| Compound | Space group | Case | Theory | Remark | Result |
|---|---|---|---|---|---|
| gas-phase dissociation MoCl5(NHMe2) → MoCl5 + HNMe2 | - | - | ωB97M-V//ωB97X-D3(BJ) | not checked against measurements | bond dissociation energy at 0 K 1.18 eV |
| trisilicon tetranitride | P6<sub>3</sub>/m, No. 176 | β-Si3N4-type structure, in compression along [0001], other stresses relaxed | r²SCAN | past the peak, where the crystal may have given way; past the first instability in r2SCAN | separation of the silicon–nitrogen neighbours most extended by the load at 26% applied compressive strain 1.753 Å |